Computed values

LaNi2As2 (space group I4/mmm), -0.75% biaxial strain in the (001) plane / SCAN / density of states N(E) averaged over approximately EF ± 0.2 eV 0.526 states/eV per atom
CaAg4Sb2 (calcium silver antimonide) (space group R-3m) / optB88-vdW / density of states N(E) averaged over approximately EF ± 0.2 eV 0.168 states/eV per atom
HfTaNi4Si4 (hafnium tantalum nickel silicide) (space group Cmmm), at 10 GPa / HSE / density of states N(E) averaged over approximately EF ± 0.2 eV 0.329 states/eV per atom
Mg-Zn-In compound Mg4Zn2In (space group R-3m), cell parameters taken from Mg4Au2In / r²SCAN / density of states N(E) averaged over approximately EF ± 0.2 eV 0.353 states/eV per atom